{"compound": "reaction Mo(CH2CHCH2)Cp(CO)2* → Mo(CH2CHCH)Cp(CO)2* + H* on Mo(110) precovered with 4.6 H per nm²", "system": "lateral cell area: 1.75 nm²", "method": "RPBE//rev-vdW-DF2", "energy of the transition state relative to the gas-phase reactant [eV]": -1.59, "energy of the transition state less that on the clean surface, both relative to the gas [eV]": -0.12}
{"compound": "HCOOH* → HCOO* + H* on EtCp-precovered Ru(0001) (1.9 EtCp/nm²)", "system": "lateral cell area: 1.59 nm²", "method": "RPBE//rev-vdW-DF2", "remark": "any barrier to entering the layer is left out", "energy of the transition state relative to the gas-phase reactant [eV]": 0.32}
{"compound": "elementary step Al(C2H5)3* → Al(C2H5)2* + C2H5* over the Al termination of θ-CuAl2(001) in the presence of 6.2 preadsorbed C2H5 species per nm²", "system": "lateral cell area: 1.46 nm²", "method": "RPBE//rev-vdW-DF2", "remark": "the surface itself rearranges; the layer rearranges into a higher form than its reference, and a lower one may exist", "energy of the transition state relative to the gas-phase reactant [eV]": 4.82}
{"compound": "SiCl2F2(ads) → SiCl2F(ads) + F(ads) on NiSi(111) with mixed Ni/Si termination", "method": "RPBE//rev-vdW-DF2", "remark": "the saddle is mainly another motion than the bond's breaking", "energy of the transition state relative to the gas-phase reactant [eV]": 1.07}
{"compound": "Ir(111) surface step N2H4(a) → NH2NH(a) + H(a) (1.2 MeCp/nm² preadsorbed)", "system": "lateral cell area: 1.61 nm²", "method": "RPBE//rev-vdW-DF2", "remark": "any barrier to entering the layer is left out", "energy of the transition state relative to the gas-phase reactant [eV]": 0.27}
{"compound": "dissociation step *IrH(PF3)4 → *IrH(PF3)3 + *PF3 on the (110) facet of IrAl terminated by both Al and Ir", "method": "RPBE//rev-vdW-DF2", "remark": "a lower path, on which other bonds change too, may exist", "energy of the transition state relative to the gas-phase reactant [eV]": 2.06}
{"compound": "the reaction Al(C2H5)3* → Al(C2H5)2* + C2H5* on Al/Sc-terminated Al3Sc(111) precovered with 10.3 Sc per nm²", "system": "1.16 nm² cell", "method": "r2SCAN+rVV10//rev-vdW-DF2", "remark": "the same calculation in rev-vdW-DF2 missed its lab check on clean surfaces' barriers; the saddle has no imaginary mode on a rigid slab; the surface itself rearranges; the program warned about an electronic state", "energy of the transition state relative to the gas-phase reactant [eV]": -2.60, "energy of the transition state less that on the clean surface, both relative to the gas [eV]": -1.26}
{"compound": "reaction Rh(cod)(Cp)* → Rh(Cp)* + cod* on Rh(111) precovered with 5.7 NH per nm²", "system": "1.57 nm² cell, cod: 1,5-cyclooctadiene", "method": "RPBE//rev-vdW-DF2", "remark": "DFT didn't follow the whole path", "energy of the transition state relative to the gas-phase reactant [eV]": 3.12}
{"compound": "reaction Al(N(CH3)2)2(iPr-amd)* → Al(N(CH3)2)2* + iPr-amd* on Al/Co-terminated CoAl(110)", "system": "iPr-amd: N,N'-diisopropylacetamidinate", "method": "RPBE//rev-vdW-DF2", "energy of the transition state relative to the gas-phase reactant [eV]": 1.35}
{"compound": "SiI2* → SiI* + I* on the Si-terminated tetragonal MoSi2(112) surface", "method": "RPBE//rev-vdW-DF2", "energy of the transition state relative to the gas-phase reactant [eV]": -1.41}
{"compound": "the reaction SiBr3Cl* → SiBr3* + Cl* on Si/Ti-terminated C54-TiSi2(131) (axes a < b < c)", "method": "r2SCAN+rVV10//rev-vdW-DF2", "remark": "the same calculation in rev-vdW-DF2 missed its lab check; it probably has a faster way to split; only an estimate, as no saddle converged; a reactant or product has no intact minimum", "energy of the transition state relative to the gas-phase reactant [eV]": -0.85}
{"compound": "SiH2I2* dissociation to SiHI2* + H* on Si-terminated IrSi(011) (cell axes ordered b < a < c)", "method": "RPBE//rev-vdW-DF2", "remark": "it probably has a faster way to split", "energy of the transition state relative to the gas-phase reactant [eV]": 0.25}